DFT results

| Crystal | Symmetry | Case | Theory | Work function [eV] |
|---|---|---|---|---|
| Ca2Pt2Cd(010) slab | No. 71 | 8.7 Å film | DFT-PBEsol | 3.47 |
| CoPd2(110) slab | No. 71 | 10.9 Å film | DFT-PBEsol | 5.13 |
| Ba2InPbP | - | (010) film, about 10 Å thick (on the ordered crystal's own axes), with Ga for the outermost In | vdW-DF-C09 | 2.75 |
| Pd2AgSn2(10-10) slab | No. 164 | 3.9 Å film | DFT-PBEsol | 4.51 |
| W2Mo5(001) slab | No. 139 | 11.0 Å film | rVV10 | 4.29 |
| Sr3Al2Ge2 | - | (010) film, about 7 Å thick, with In for the outermost Al | DFT-HSE06 | 3.21 |
| La4RuIr | Cmmm | (100) surface, 18.8 Å film | DFT-HSE06 | 2.62 |
| IrCo2Al4(0001) slab | No. 166 | 6.5 Å film | vdW-DF | 4.32 |
| Ba3SnCl2 | - | (010) film, about 10 Å thick (on the ordered crystal's own axes), with Sr for the outermost Ba | DFT-PBEsol | 2.68 |
| RuB(11-20) slab | No. 187 | 5.7 Å film | r2SCAN+SOC | 4.23 |
| CoFe | - | (110) film, about 8 Å thick | DFT-PBEsol | 4.98 |
| TiRu6Si5 | Cmmm | (010) surface, 18.7 Å film | r2SCAN+SOC | 4.93 |